Simulation summary

We ran HSE06-D3(BJ)//r2SCAN+rVV10 on the reaction Si2H6 → SiH3* + SiH3* on a-HfO2 with an OH site density of 6.7 sites/nm² (1.19 nm² surface unit cell) (remark: not checked against measurements; one patch of a glass that a learned potential made; other bonds change too) and found that its reaction energy from the separated reactants to the adsorbed products is -0.78 eV. We ran r2SCAN+rVV10 on the reaction C5H13O2Si* + H2 → C5H14O2Si + H* at a full inhibitor layer of trimethoxy(propyl)silane (bound by Si(nPr)(OMe)3 + H* → SiC5H13O2* + CH4O; 1.8 per nm²) on TiN(111) with a full monolayer of O at the next-layer N lattice sites and 1/3 ML H bonded to O (1.62 nm² surface unit cell) (remark: this method missed its lab check on layers' densities and losses) and found that its reaction energy from the separated reactants to the adsorbed products is 1.19 eV, its reaction energy from the separated reactants to the separated products is 2.25 eV and its byproduct desorption energy, E_des is 1.06 eV. When the reaction [C6H5O3P]H* + HfCl4 → [C6H5O3P]HfCl3* + HCl at a full inhibitor layer of phenylphosphonic acid (bound by PhPO3H2 + OH* → PC6H6O3* + H2O; 3.4 per nm²) on a-SiO2 with an OH site density of 4.1 sites/nm² (1.45 nm² surface unit cell) is calculated with HSE06-D3(BJ)//r2SCAN+rVV10 (remark: not checked against measurements; a chelated product may be lower; one patch of a glass that a learned potential made; the slab has a lower form), the reaction energy from the separated reactants to the separated products is 0.19 eV.